{"compound": "methylated amorphous SiO2 as a model for SiOCH, with 2.8 Si–CH3 nm⁻² and 1.4 OH nm⁻²", "system": "trichloro(propyl)silane adsorbed, 1.45 nm² cell", "method": "r²SCAN+rVV10", "remark": "not checked against measurements; one patch of a glass that a learned potential made; the slab may have a lower form", "ΔE_ads for the molecularly adsorbed state (negative = stable) [eV]": -0.64}